Ta2NbRu3 (No. 123), neutral vacancy on the Ta sublattice (V(Ta)), 24-atom cell, from the pure elements by DFT-PBEsol => formation energy 1.97 eV
Ti6Ni7Ga16 (No. 225), neutral Ni self-interstitial (Ni(i)), 29-atom cell, from the pure elements by MACE-MPA-0 (machine-learned potential) => formation energy -0.51 eV
4H-silicon carbide (No. 186), neutral interstitial O (O(i)), under -0.75% of biaxial strain in the (0001) plane, 32-atom cell, C-rich by DFT-PBE => formation energy 1.40 eV
Hf2CN (No. 166), neutral N-on-C antisite defect (N(C)), 52-atom cell, from the pure elements by DFT-PBEsol => formation energy -1.68 eV